DFT results

Calculations on crystalline ZnCl2 (layered P42/nmc phase, primitive cell with Z = 2) with rev-vdW-DF2 yield a density of 3.122 g/cm³, a lattice constant a of 3.681 Å, a lattice constant c of 10.700 Å and a lowest optical phonon wavenumber at Γ of 37 cm-1. With r2SCAN+rVV10, we obtain for P42/nmc tetragonal Hf0.5Zr0.5O2 containing 12.5% cerium on the metal sites (film constrained in plane to the (001) net of the polar phase, biaxially strained by 0%, own lowest-energy orientation, alloy modeled by one Hf14Zr14Ce4O64 SQS) a density of 8.088 g/cm³ and an effective polar phonon frequency of 164 cm-1. Calculations on La-substituted wurtzite AlN (16.7% cation-site substitution) ((0001) thin film under -1% biaxial strain, one quasirandom Al40La8N48 supercell) with r2SCAN+rVV10 yield a density of 4.239 g/cm³, an effective polar phonon frequency (perpendicular to c) of 531 cm-1 and an effective polar phonon frequency (along c) of 486 cm-1. With rev-vdW-DF2, we obtain for solid Rh(C16H27)(C2H4)2 (C16H27 has SMILES Cc1c(C(C)C)c(C(C)C)[c-](C)c1C(C)C) (4 formula units per primitive cell of the P21/c molecular crystal) a density of 1.354 g/cm³ and a lattice constant along the unique axis of 16.253 Å. With r2SCAN+rVV10, we obtain for Y-doped monoclinic ZrO2 (P21/c) with Y on 12.5% of cation sites and charge-compensating vacancies on 3.12% of O sites (film constrained in plane to the (111) net of the polar phase, biaxially strained by +2%, own lowest-energy orientation, alloy modeled by one Zr28Y4O62 SQS) a density of 5.824 g/cm³ and an effective polar phonon frequency of 331 cm-1. Calculations on randomly distributed Si vacancies in cubic nickel silicide NiSi2 in Fm-3m (9% of Si sites, equivalent to 5.8 per 100 total lattice sites) with PBEsol yield a density of 4.81 g/cm³ and a volume change from the perfect crystal with as many sites (uncertain by 0.5 points or more) of -3.0 %. Calculations on randomly placed Al atoms on Ir sites in Ir in Fm-3m (12.0 per 100 lattice sites) with PBEsol yield a density of 20.4 g/cm³ and a volume change from the perfect crystal with as many sites (uncertain by 0.5 points or more) of -0.4 %. With r2SCAN+rVV10, we obtain for monoclinic (P21/c) ZrO2 with Sc on 6.25% of the cation sites and compensating vacancies on 1.56% of the O sites (clamped to the polar phase's (111) plane at -1% biaxial strain, in its own lowest orientation, one quasi-random Zr30Sc2O63 cell) (remark: the monoclinic phase is strongly distorted) a density of 5.682 g/cm³ and an effective polar phonon frequency of 295 cm-1. Calculations on the amorphous form of Hf41Si11N48 (non-spin-polarized DFT) with PBEsol on rescaled r2SCAN cells (remark: not checked against measurements; a learned potential made the glass) yield a density of 10.03 g/cm³. With rev-vdW-DF2, we obtain for solid La(C11H17)3 (C11H17 has SMILES CCc1c(C)c(C)[c-](C)c1C) (2 formula units per primitive cell of the P-1 molecular crystal) a density of 1.394 g/cm³. With PBEsol, we obtain for randomly placed interstitial C atoms in NiSi in Pnma (12.0 per 100 lattice sites, begun on the site that a DFT search chose) (remark: the interstitials may not be on their most stable site; a cell changed shape, which a film might not allow; not fully relaxed) a density of 5.83 g/cm³ and a volume change from the perfect crystal with as many sites (uncertain by 0.5 points or more) of 7.8 %. With PBEsol, we obtain for N randomly substituted for C in hexagonal tungsten carbide WC in P-6m2 (6% of C sites, equivalent to 2.9 per 100 total lattice sites) a density of 15.9 g/cm³ and a volume change from the perfect crystal with as many sites (uncertain by 0.5 points or more) of -0.2 %. With r2SCAN+rVV10, we obtain for In-doped monoclinic ZrO2 (P21/c) with In on 6.25% of cation sites and charge-compensating vacancies on 1.56% of O sites (film constrained in plane to the (001) net of the polar phase, biaxially strained by -2%, own lowest-energy orientation, alloy modeled by one Zr30In2O63 SQS) a density of 6.035 g/cm³ and an effective polar phonon frequency of 364 cm-1. With r2SCAN+rVV10, we obtain for Sc-doped monoclinic HfO2 (P21/c) with Sc on 6.25% of cation sites and charge-compensating vacancies on 1.56% of O sites (film constrained in plane to the (001) net of the polar phase, biaxially strained by -3%, own lowest-energy orientation, alloy modeled by one Hf30Sc2O63 SQS) a density of 10.187 g/cm³ and an effective polar phonon frequency of 371 cm-1. With r2SCAN+rVV10, we obtain for Gd-doped tetragonal (P42/nmc) HfO2 with Gd on 6.25% of cation sites and compensating vacancies on 1.56% of O sites (film constrained in plane to the (111) net of the polar phase, biaxially strained by -3%, own lowest-energy orientation, alloy modeled by one Hf30Gd2O63 SQS) (remark: the tetragonal cell is distorted, and is tetragonal only on average) a density of 10.149 g/cm³ and an effective polar phonon frequency of 274 cm-1. Calculations on Al5Mo as a non-crystalline solid (prepared by the melt-quenching technique) with PBEsol (remark: a learned potential made the glass) yield a density of 3.92 g/cm³ and a volume change from the R-3c crystal with as many atoms (uncertain by 0.5 points or more) of 7.4 %.